Calculated properties

According to r²SCAN, H trapped at a vacancy of Co in CoSi2 [#225] (H next to 2 Si, including the vacancy's formation, H taken from H2 gas, removed Co referred to the pure element) (remark: not checked against measurements) has a solution energy without ZPE correction of 2.61 eV and a zero-point-corrected energy of solution ΔE_sol of 2.63 eV.

According to PBEsol on HSE06 geometries, B on Si's site next to F on O's site in HfSiO4 [I41/amd] (charge -1, spin 1/2, about Cs symmetry, nucleus: F with 2 Hf at 2.06 to 2.18 Å, part of the defect, 2.64 Å from the atom with the most spin) (remark: this charge is never the stable one) has a Voronoi spin population of the atom of 0.001 electrons.

At the transition-state theory on r²SCAN+rVV10 level, the reaction Si-H + H2 → Si-H + H2 of one molecule with one Si-H bond in amorphous SiCN:H dielectric whose H atomic fraction is 21% (represented by Si46N32C26H28) (at one 1.46 Å bond picked for a low product, with the attacked Si bonded to 1 H, 2 N and 1 C, and the leaving H to 1 Si) (remark: not checked against measurements; the glass is a bond-switching model; other bonds change too; no tunnelling or back reaction) shows a common logarithm of the preexponential factor A in s⁻¹ (T = 25 °C, zero-point contribution included) of 9.4, a common logarithm of the preexponential factor A in s⁻¹ (T = 400 °C, zero-point contribution included) of 9.2 and a common logarithm of the preexponential factor A in s⁻¹ (T = 900 °C, zero-point contribution included) of 8.9.

According to r²SCAN, polar orthorhombic (Pca21) HfO2 with Ca on 6.25% of the cation sites and compensating vacancies on 3.12% of the O sites ((111) film at 0% biaxial strain, one quasi-random Hf30Ca2O62 cell, uniform polarization reversal with the polar and spacer layers swapping roles) (remark: not checked against measurements) has a ferroelectric switching barrier of 67.7 meV per formula unit, a reaction energy of polarization switching, E_final − E_initial, without dopant rearrangement of 43.2 meV per formula unit and a spontaneous polarization P_s (half the switched charge along c) of 45.0 μC/cm².